SrTaH<sub>7</sub> (space group #11) by DFT (LDA) (remark: doubtful) => CBM effective mass 2.30 m0